DFT results

optPBE-vdW predicts that Ta4Co3IrGe4 (tantalum cobalt iridium germanide) (R3m) (remark: doubtful: it includes the strain energy of another functional's geometry) has a mixing enthalpy with respect to P-43m TaCoGe and P-43m TaIrGe of 12.99 meV/atom.

HSE06 gives Ta4CoIr3Ge4 (tantalum cobalt iridium germanide) (R3m) (remark: doubtful: it includes the strain energy of another functional's geometry) a mixing enthalpy with respect to P-43m TaCoGe and P-43m TaIrGe of 13.13 meV/atom.